Calculated properties

gas-phase reaction SiCl3(SH) → SiCl3 + SH
functional: a collision-limit estimate on PBE0-D3(BJ)
remark: not checked against measurements
log₁₀ of the upper-bound high-pressure-limit rate coefficient in s⁻¹ at 200 °C: -22.4
log₁₀ of the upper-bound high-pressure-limit rate coefficient in s⁻¹ at 300 °C: -15.4
log₁₀ of the upper-bound high-pressure-limit rate coefficient in s⁻¹ at 400 °C: -10.5

the gas-phase reaction InMe2(vinyl) → InMe2 + vinyl
functional: a collision-limit estimate on r2SCAN-D4//PBE0-D3(BJ)
remark: not checked against measurements
log₁₀ of the upper-bound high-pressure-limit rate coefficient in s⁻¹ at 200 °C: -11.0
log₁₀ of the upper-bound high-pressure-limit rate coefficient in s⁻¹ at 300 °C: -5.8
log₁₀ of the upper-bound high-pressure-limit rate coefficient in s⁻¹ at 400 °C: -2.1

gas-phase reaction AlMe2(NiPr2) → AlMe2 + NiPr2
functional: a collision-limit estimate on ωB97M(2)//PBE0-D3(BJ)
remark: not checked against measurements
log₁₀ of the upper-bound high-pressure-limit rate coefficient in s⁻¹ at 200 °C: -23.6
log₁₀ of the upper-bound high-pressure-limit rate coefficient in s⁻¹ at 300 °C: -16.0
log₁₀ of the upper-bound high-pressure-limit rate coefficient in s⁻¹ at 400 °C: -10.7

gas-phase reaction SbCl3(OH2) → SbCl3 + H2O
functional: a collision-limit estimate on ωB97M(2)//PBE0-D3(BJ)
remark: not checked against measurements; a ligand is only loosely held; at the collision or kT/h limit
log₁₀ of the upper-bound high-pressure-limit rate coefficient in s⁻¹ at 200 °C: 13.0

gas-phase reaction GaMe3(OMe2) → GaMe3 + Me2O
functional: a collision-limit estimate on r2SCAN-D4//PBE0-D3(BJ)
remark: not checked against measurements
log₁₀ of the upper-bound high-pressure-limit rate coefficient in s⁻¹ at 200 °C: 12.1
log₁₀ of the upper-bound high-pressure-limit rate coefficient in s⁻¹ at 300 °C: 13.0

gas-phase reaction LaCl2(SMe) → LaCl2 + SMe
functional: a collision-limit estimate on PBE0-D3(BJ)
remark: not checked against measurements
log₁₀ of the upper-bound high-pressure-limit rate coefficient in s⁻¹ at 200 °C: -21.9
log₁₀ of the upper-bound high-pressure-limit rate coefficient in s⁻¹ at 300 °C: -14.9
log₁₀ of the upper-bound high-pressure-limit rate coefficient in s⁻¹ at 400 °C: -10.0

gas-phase reaction SeClBr → SeCl + Br
functional: a collision-limit estimate on CCSD(T)//PBE0-D3(BJ)
remark: not checked against measurements
log₁₀ of the upper-bound high-pressure-limit rate coefficient in s⁻¹ at 200 °C: -6.0
log₁₀ of the upper-bound high-pressure-limit rate coefficient in s⁻¹ at 300 °C: -2.3
log₁₀ of the upper-bound high-pressure-limit rate coefficient in s⁻¹ at 400 °C: 0.3

gas-phase reaction Al(allyl)Me2 → AlMe2 + allyl
functional: a collision-limit estimate on ωB97M-V//PBE0-D3(BJ)
remark: not checked against measurements
log₁₀ of the upper-bound high-pressure-limit rate coefficient in s⁻¹ at 200 °C: -14.0
log₁₀ of the upper-bound high-pressure-limit rate coefficient in s⁻¹ at 300 °C: -8.3
log₁₀ of the upper-bound high-pressure-limit rate coefficient in s⁻¹ at 400 °C: -4.3

gas-phase reaction AlMe3(thf) → AlMe3 + THF, thf: tetrahydrofuran
functional: a collision-limit estimate on r2SCAN-D4//PBE0-D3(BJ)
remark: not checked against measurements
log₁₀ of the upper-bound high-pressure-limit rate coefficient in s⁻¹ at 200 °C: 8.1
log₁₀ of the upper-bound high-pressure-limit rate coefficient in s⁻¹ at 300 °C: 9.8
log₁₀ of the upper-bound high-pressure-limit rate coefficient in s⁻¹ at 400 °C: 11.0

the gas-phase reaction LaCp2Br → LaCp2 + Br
functional: a collision-limit estimate on ωB97M(2)//PBE0-D3(BJ)
remark: not checked against measurements
log₁₀ of the upper-bound high-pressure-limit rate coefficient in s⁻¹ at 200 °C: -35.9
log₁₀ of the upper-bound high-pressure-limit rate coefficient in s⁻¹ at 300 °C: -26.9
log₁₀ of the upper-bound high-pressure-limit rate coefficient in s⁻¹ at 400 °C: -20.6

gas-phase reaction SiCl(OiPr)3 → Si(OiPr)3 + Cl
functional: a collision-limit estimate on r2SCAN-D4//PBE0-D3(BJ)
remark: not checked against measurements
log₁₀ of the upper-bound high-pressure-limit rate coefficient in s⁻¹ at 200 °C: -36.9
log₁₀ of the upper-bound high-pressure-limit rate coefficient in s⁻¹ at 300 °C: -27.4
log₁₀ of the upper-bound high-pressure-limit rate coefficient in s⁻¹ at 400 °C: -20.7

gas-phase reaction [GaMe2(NMe2)]2 → 2 GaMe2(NMe2)
functional: a collision-limit estimate on ωB97M-V//PBE0-D3(BJ)
remark: not checked against measurements
log₁₀ of the upper-bound high-pressure-limit rate coefficient in s⁻¹ at 200 °C: -0.1
log₁₀ of the upper-bound high-pressure-limit rate coefficient in s⁻¹ at 300 °C: 3.4
log₁₀ of the upper-bound high-pressure-limit rate coefficient in s⁻¹ at 400 °C: 5.8

the gas-phase reaction [Sc(nPr)3]2 → 2 Sc(nPr)3
functional: a collision-limit estimate on PBE0-D3(BJ)
remark: not checked against measurements
log₁₀ of the upper-bound high-pressure-limit rate coefficient in s⁻¹ at 200 °C: -2.5
log₁₀ of the upper-bound high-pressure-limit rate coefficient in s⁻¹ at 300 °C: 1.3
log₁₀ of the upper-bound high-pressure-limit rate coefficient in s⁻¹ at 400 °C: 4.0

gas-phase reaction SiH2(NEt2)2 → SiH2(NEt2) + NEt2
functional: a collision-limit estimate on ωB97M-V//PBE0-D3(BJ)
remark: not checked against measurements
log₁₀ of the upper-bound high-pressure-limit rate coefficient in s⁻¹ at 200 °C: -22.2
log₁₀ of the upper-bound high-pressure-limit rate coefficient in s⁻¹ at 300 °C: -14.7
log₁₀ of the upper-bound high-pressure-limit rate coefficient in s⁻¹ at 400 °C: -9.4

gas-phase reaction RuH2(PF3)4 → RuH2(PF3)3 + PF3
functional: a collision-limit estimate on CCSD(T)//PBE0-D3(BJ)
remark: not checked against measurements
log₁₀ of the upper-bound high-pressure-limit rate coefficient in s⁻¹ at 200 °C: -2.3
log₁₀ of the upper-bound high-pressure-limit rate coefficient in s⁻¹ at 300 °C: 1.4
log₁₀ of the upper-bound high-pressure-limit rate coefficient in s⁻¹ at 400 °C: 4.0

the gas-phase reaction TiCp(OMe)3 → TiCp(OMe)2 + OMe
functional: a collision-limit estimate on CCSD(T)//PBE0-D3(BJ)
remark: not checked against measurements
log₁₀ of the upper-bound high-pressure-limit rate coefficient in s⁻¹ at 200 °C: -20.7
log₁₀ of the upper-bound high-pressure-limit rate coefficient in s⁻¹ at 300 °C: -13.8
log₁₀ of the upper-bound high-pressure-limit rate coefficient in s⁻¹ at 400 °C: -8.9